| Crystal | Symmetry | Method | Result |
|---|---|---|---|
| MgGaF6 | Fm-3m | r²SCAN | orbital-resolved DOS at EF for Ga 4s (eV⁻¹ per Ga atom) 0.00; orbital-resolved DOS at EF for Ga 4p (eV⁻¹ per Ga atom) 0.007; orbital-resolved DOS at EF for F 2p (eV⁻¹ per F atom) 0.89 |
| Pt4CuSn | C2/m | r²SCAN | orbital-resolved DOS at EF for Pt 5d (eV⁻¹ per Pt atom) 0.38; orbital-resolved DOS at EF for Cu 3d (eV⁻¹ per Cu atom) 0.20; orbital-resolved DOS at EF for Sn 5s (eV⁻¹ per Sn atom) 0.079; orbital-resolved DOS at EF for Sn 5p (eV⁻¹ per Sn atom) 0.22 |
| MnPd14Ge | Amm2 | r²SCAN | orbital-resolved DOS at EF for Mn 3d (eV⁻¹ per Mn atom) 0.19; orbital-resolved DOS at EF for Pd 4d (eV⁻¹ per Pd atom) 1.29; orbital-resolved DOS at EF for Ge 4s (eV⁻¹ per Ge atom) 0.11; orbital-resolved DOS at EF for Ge 4p (eV⁻¹ per Ge atom) 0.27 |
| Pd5ZnP | P4/mmm | r²SCAN | orbital-resolved DOS at EF for Pd 4d (eV⁻¹ per Pd atom) 0.21; orbital-resolved DOS at EF for Zn 3d (eV⁻¹ per Zn atom) 0.013; orbital-resolved DOS at EF for P 3p (eV⁻¹ per P atom) 0.37 |
| La3ScNi8 | R3m | r²SCAN | orbital-resolved DOS at EF for La 5d (eV⁻¹ per La atom) 0.35; orbital-resolved DOS at EF for La 4f (eV⁻¹ per La atom) 0.053; orbital-resolved DOS at EF for Sc 3d (eV⁻¹ per Sc atom) 0.51; orbital-resolved DOS at EF for Ni 3d (eV⁻¹ per Ni atom) 0.36 |
| Sc2MgAu3 | P4/mmm | r²SCAN | orbital-resolved DOS at EF for Sc 3d (eV⁻¹ per Sc atom) 0.91; orbital-resolved DOS at EF for Au 5d (eV⁻¹ per Au atom) 0.092 |
| Ba3InGaSi2 | Imm2 | r²SCAN | orbital-resolved DOS at EF for Ba 5d (eV⁻¹ per Ba atom) 0.53; orbital-resolved DOS at EF for In 5s (eV⁻¹ per In atom) 0.035; orbital-resolved DOS at EF for In 5p (eV⁻¹ per In atom) 0.25; orbital-resolved DOS at EF for Ga 4s (eV⁻¹ per Ga atom) 0.037; orbital-resolved DOS at EF for Ga 4p (eV⁻¹ per Ga atom) 0.26; orbital-resolved DOS at EF for Si 3p (eV⁻¹ per Si atom) 0.18 |
| La3Rh7Au2 | R-3m | r²SCAN | orbital-resolved DOS at EF for La 5d (eV⁻¹ per La atom) 0.25; orbital-resolved DOS at EF for La 4f (eV⁻¹ per La atom) 0.044; orbital-resolved DOS at EF for Rh 4d (eV⁻¹ per Rh atom) 0.79; orbital-resolved DOS at EF for Au 5d (eV⁻¹ per Au atom) 0.15 |
| Ba9Ge3N2 | P-3m1 | r²SCAN | orbital-resolved DOS at EF for Ba 5d (eV⁻¹ per Ba atom) 0.14; orbital-resolved DOS at EF for Ge 4s (eV⁻¹ per Ge atom) 0.002; orbital-resolved DOS at EF for Ge 4p (eV⁻¹ per Ge atom) 0.11; orbital-resolved DOS at EF for N 2p (eV⁻¹ per N atom) 0.10 |
| Sr2PtAuAl4 | Amm2 | r²SCAN | orbital-resolved DOS at EF for Sr 4d (eV⁻¹ per Sr atom) 0.52; orbital-resolved DOS at EF for Pt 5d (eV⁻¹ per Pt atom) 0.18; orbital-resolved DOS at EF for Au 5d (eV⁻¹ per Au atom) 0.073; orbital-resolved DOS at EF for Al 3p (eV⁻¹ per Al atom) 0.41 |
| CrFeAlB2 | Amm2 | r²SCAN | orbital-resolved DOS at EF for Cr 3d (eV⁻¹ per Cr atom) 0.42; orbital-resolved DOS at EF for Fe 3d (eV⁻¹ per Fe atom) 0.20; orbital-resolved DOS at EF for Al 3p (eV⁻¹ per Al atom) 0.053; orbital-resolved DOS at EF for B 2p (eV⁻¹ per B atom) 0.027 |
| La3CBi | Pnma | r2SCAN+rVV10 | orbital-resolved DOS at EF for La 5d (eV⁻¹ per La atom) 0.45; orbital-resolved DOS at EF for La 4f (eV⁻¹ per La atom) 0.038; orbital-resolved DOS at EF for C 2p (eV⁻¹ per C atom) 0.070; orbital-resolved DOS at EF for Bi 6s (eV⁻¹ per Bi atom) 0.005; orbital-resolved DOS at EF for Bi 6p (eV⁻¹ per Bi atom) 0.089 |
| AgZnAl | P3m1 | r²SCAN | orbital-resolved DOS at EF for Ag 4d (eV⁻¹ per Ag atom) 0.035; orbital-resolved DOS at EF for Zn 3d (eV⁻¹ per Zn atom) 0.004; orbital-resolved DOS at EF for Al 3p (eV⁻¹ per Al atom) 0.25 |
| SrAu2Te2 | P-3m1 | r2SCAN+rVV10 | orbital-resolved DOS at EF for Sr 4d (eV⁻¹ per Sr atom) 0.006; orbital-resolved DOS at EF for Au 5d (eV⁻¹ per Au atom) 0.019; orbital-resolved DOS at EF for Te 5s (eV⁻¹ per Te atom) 0.003; orbital-resolved DOS at EF for Te 5p (eV⁻¹ per Te atom) 0.050 |
| Ni5Sn3 | C2/c | r²SCAN | orbital-resolved DOS at EF for Ni 3d (eV⁻¹ per Ni atom) 0.68; orbital-resolved DOS at EF for Sn 5s (eV⁻¹ per Sn atom) 0.047; orbital-resolved DOS at EF for Sn 5p (eV⁻¹ per Sn atom) 0.34 |
| La2CoNi3P4 | P-4m2 | r²SCAN | orbital-resolved DOS at EF for La 5d (eV⁻¹ per La atom) 0.21; orbital-resolved DOS at EF for La 4f (eV⁻¹ per La atom) 0.060; orbital-resolved DOS at EF for Co 3d (eV⁻¹ per Co atom) 0.32; orbital-resolved DOS at EF for Ni 3d (eV⁻¹ per Ni atom) 0.30; orbital-resolved DOS at EF for P 3p (eV⁻¹ per P atom) 0.18 |
| Zr6Cu5Zn | Immm | r²SCAN | orbital-resolved DOS at EF for Zr 4d (eV⁻¹ per Zr atom) 0.70; orbital-resolved DOS at EF for Cu 3d (eV⁻¹ per Cu atom) 0.098; orbital-resolved DOS at EF for Zn 3d (eV⁻¹ per Zn atom) 0.013 |
| MgAg2Au2Ga | Pmc2_1 | r²SCAN | orbital-resolved DOS at EF for Ag 4d (eV⁻¹ per Ag atom) 0.043; orbital-resolved DOS at EF for Au 5d (eV⁻¹ per Au atom) 0.071; orbital-resolved DOS at EF for Ga 4s (eV⁻¹ per Ga atom) 0.095; orbital-resolved DOS at EF for Ga 4p (eV⁻¹ per Ga atom) 0.45 |
| CaFeCoAs2 | I-4m2 | r²SCAN | orbital-resolved DOS at EF for Ca 3d (eV⁻¹ per Ca atom) 0.24; orbital-resolved DOS at EF for Fe 3d (eV⁻¹ per Fe atom) 0.77; orbital-resolved DOS at EF for Co 3d (eV⁻¹ per Co atom) 0.74; orbital-resolved DOS at EF for As 4s (eV⁻¹ per As atom) 0.020; orbital-resolved DOS at EF for As 4p (eV⁻¹ per As atom) 0.22 |
| Mg3ZnGa12 | P4/mmm | r²SCAN | orbital-resolved DOS at EF for Zn 3d (eV⁻¹ per Zn atom) 0.010; orbital-resolved DOS at EF for Ga 4s (eV⁻¹ per Ga atom) 0.10; orbital-resolved DOS at EF for Ga 4p (eV⁻¹ per Ga atom) 0.26 |
| La6GeAs3S2 | C2/m | r2SCAN+rVV10 | orbital-resolved DOS at EF for La 5d (eV⁻¹ per La atom) 0.30; orbital-resolved DOS at EF for La 4f (eV⁻¹ per La atom) 0.047; orbital-resolved DOS at EF for Ge 4s (eV⁻¹ per Ge atom) 0.001; orbital-resolved DOS at EF for Ge 4p (eV⁻¹ per Ge atom) 0.23; orbital-resolved DOS at EF for As 4s (eV⁻¹ per As atom) 0.001; orbital-resolved DOS at EF for As 4p (eV⁻¹ per As atom) 0.068 |
| GdRhPt | Imma | r²SCAN | orbital-resolved DOS at EF for Gd 5d (eV⁻¹ per Gd atom) 0.58; orbital-resolved DOS at EF for Gd 4f (eV⁻¹ per Gd atom) 0.039; orbital-resolved DOS at EF for Rh 4d (eV⁻¹ per Rh atom) 0.81; orbital-resolved DOS at EF for Pt 5d (eV⁻¹ per Pt atom) 0.44 |
| BaCu9Ge4 | I4/mcm | r²SCAN | orbital-resolved DOS at EF for Ba 5d (eV⁻¹ per Ba atom) 0.32; orbital-resolved DOS at EF for Cu 3d (eV⁻¹ per Cu atom) 0.062; orbital-resolved DOS at EF for Ge 4s (eV⁻¹ per Ge atom) 0.031; orbital-resolved DOS at EF for Ge 4p (eV⁻¹ per Ge atom) 0.23 |
| Fe2InO4 | C2/m | r2SCAN+U | orbital-resolved DOS at EF for Fe 3d (eV⁻¹ per Fe atom) 0.35; orbital-resolved DOS at EF for In 5s (eV⁻¹ per In atom) 0.010; orbital-resolved DOS at EF for In 5p (eV⁻¹ per In atom) 0.001; orbital-resolved DOS at EF for O 2p (eV⁻¹ per O atom) 0.033 |
| Ag3NiPd3O8 | C2/m | r2SCAN+U | orbital-resolved DOS at EF for Ag 4d (eV⁻¹ per Ag atom) 0.031; orbital-resolved DOS at EF for Ni 3d (eV⁻¹ per Ni atom) 0.032; orbital-resolved DOS at EF for Pd 4d (eV⁻¹ per Pd atom) 0.51; orbital-resolved DOS at EF for O 2p (eV⁻¹ per O atom) 0.15 |
| Co3Pt13 | Amm2 | r²SCAN | orbital-resolved DOS at EF for Co 3d (eV⁻¹ per Co atom) 0.98; orbital-resolved DOS at EF for Pt 5d (eV⁻¹ per Pt atom) 0.87 |
| In7Bi | Fm-3m | r²SCAN | orbital-resolved DOS at EF for In 5s (eV⁻¹ per In atom) 0.14; orbital-resolved DOS at EF for In 5p (eV⁻¹ per In atom) 0.27; orbital-resolved DOS at EF for Bi 6s (eV⁻¹ per Bi atom) 0.036; orbital-resolved DOS at EF for Bi 6p (eV⁻¹ per Bi atom) 0.49 |
| Y3PdIn2Al3 | P-62m | r²SCAN | orbital-resolved DOS at EF for Y 4d (eV⁻¹ per Y atom) 0.47; orbital-resolved DOS at EF for Pd 4d (eV⁻¹ per Pd atom) 0.099; orbital-resolved DOS at EF for In 5s (eV⁻¹ per In atom) 0.010; orbital-resolved DOS at EF for In 5p (eV⁻¹ per In atom) 0.14; orbital-resolved DOS at EF for Al 3p (eV⁻¹ per Al atom) 0.17 |
| La3Pt8Ge | R3m | r²SCAN | orbital-resolved DOS at EF for La 5d (eV⁻¹ per La atom) 0.40; orbital-resolved DOS at EF for La 4f (eV⁻¹ per La atom) 0.053; orbital-resolved DOS at EF for Pt 5d (eV⁻¹ per Pt atom) 0.29; orbital-resolved DOS at EF for Ge 4s (eV⁻¹ per Ge atom) 0.016; orbital-resolved DOS at EF for Ge 4p (eV⁻¹ per Ge atom) 0.44 |
| HfTi2Fe3 | P4/mmm | r²SCAN | orbital-resolved DOS at EF for Hf 5d (eV⁻¹ per Hf atom) 0.13; orbital-resolved DOS at EF for Ti 3d (eV⁻¹ per Ti atom) 0.17; orbital-resolved DOS at EF for Fe 3d (eV⁻¹ per Fe atom) 0.18 |
| Y6Zn2S3 | C2/m | r²SCAN | orbital-resolved DOS at EF for Y 4d (eV⁻¹ per Y atom) 0.90; orbital-resolved DOS at EF for Zn 3d (eV⁻¹ per Zn atom) 0.017; orbital-resolved DOS at EF for S 3p (eV⁻¹ per S atom) 0.060 |
| BaGa2AlGe | Imm2 | r²SCAN | orbital-resolved DOS at EF for Ba 5d (eV⁻¹ per Ba atom) 0.28; orbital-resolved DOS at EF for Ga 4s (eV⁻¹ per Ga atom) 0.067; orbital-resolved DOS at EF for Ga 4p (eV⁻¹ per Ga atom) 0.17; orbital-resolved DOS at EF for Al 3p (eV⁻¹ per Al atom) 0.18; orbital-resolved DOS at EF for Ge 4s (eV⁻¹ per Ge atom) 0.067; orbital-resolved DOS at EF for Ge 4p (eV⁻¹ per Ge atom) 0.15 |